Simulation summary

## tetragonal Mg-V-Rh compound MgVRh (P4/nmm)
r2SCAN results
V 3d PDOS at E$_{F}$ (states/eV/V atom): 0.78
Rh 4d PDOS at E$_{F}$ (states/eV/Rh atom): 0.33

## Ti6SiTe2 (P-62m)
r2SCAN results
Ti 3d PDOS at E$_{F}$ (states/eV/Ti atom): 0.91
Si 3p PDOS at E$_{F}$ (states/eV/Si atom): 0.060
Te 5s PDOS at E$_{F}$ (states/eV/Te atom): 0.004
Te 5p PDOS at E$_{F}$ (states/eV/Te atom): 0.047

## rhombohedral copper nickel selenide Cu$_{3}$Ni$_{3}$Se$_{8}$ (R-3m)
r2SCAN results
Cu 3d PDOS at E$_{F}$ (states/eV/Cu atom): 0.35
Ni 3d PDOS at E$_{F}$ (states/eV/Ni atom): 0.43
Se 4p PDOS at E$_{F}$ (states/eV/Se atom): 0.63

## tetragonal Ti-Ni-Al compound TiNiAl$_{2}$ (P4/mmm)
r2SCAN results
Ti 3d PDOS at E$_{F}$ (states/eV/Ti atom): 0.84
Ni 3d PDOS at E$_{F}$ (states/eV/Ni atom): 0.46
Al 3p PDOS at E$_{F}$ (states/eV/Al atom): 0.17

## monoclinic palladium bismuth telluride Pd$_{3}$BiTe (P2/m)
r2SCAN results
Pd 4d PDOS at E$_{F}$ (states/eV/Pd atom): 0.40
Bi 6s PDOS at E$_{F}$ (states/eV/Bi atom): 0.043
Bi 6p PDOS at E$_{F}$ (states/eV/Bi atom): 0.68
Te 5s PDOS at E$_{F}$ (states/eV/Te atom): 0.038
Te 5p PDOS at E$_{F}$ (states/eV/Te atom): 0.73

## tetragonal Ba-La-Au compound BaLaAu$_{4}$ (I-4m2)
r2SCAN results
Ba 5d PDOS at E$_{F}$ (states/eV/Ba atom): 0.61
La 5d PDOS at E$_{F}$ (states/eV/La atom): 1.10
La 4f PDOS at E$_{F}$ (states/eV/La atom): 0.13
Au 5d PDOS at E$_{F}$ (states/eV/Au atom): 0.061

## orthorhombic lanthanum gold germanide La$_{6}$AuGe$_{2}$ (Immm)
r2SCAN results
La 5d PDOS at E$_{F}$ (states/eV/La atom): 1.05
La 4f PDOS at E$_{F}$ (states/eV/La atom): 0.092
Au 5d PDOS at E$_{F}$ (states/eV/Au atom): 0.16
Ge 4s PDOS at E$_{F}$ (states/eV/Ge atom): 0.020
Ge 4p PDOS at E$_{F}$ (states/eV/Ge atom): 0.21

## rhombohedral Sc-Ni-Pd-Zn compound Sc$_{4}$NiPd$_{2}$Zn (R-3m)
r2SCAN results
Sc 3d PDOS at E$_{F}$ (states/eV/Sc atom): 0.75
Ni 3d PDOS at E$_{F}$ (states/eV/Ni atom): 0.68
Pd 4d PDOS at E$_{F}$ (states/eV/Pd atom): 0.22
Zn 3d PDOS at E$_{F}$ (states/eV/Zn atom): 0.011